r²SCAN+U+rVV10 run on magnesium nickel oxide MgNiO3 in P-31c, #163 finished: volume = 9.2 Å³ per atom
r2SCAN run on titanium germanide TiGe in I41/amd, #141 finished: volume = 16.0 Å³ per atom
r2SCAN run on indium monoselenide in R-3m, #166 finished: mass per unit volume = 4.76 g cm⁻³, E_hull (compound itself excluded from the hull) = 14 meV atom⁻¹, E_coh = 3.13 eV per atom [measured: InSe (phase not stated): density = 5.55 g/cm³]
r2SCAN run on tetragonal lithium metaborate finished: K0 = 174 GPa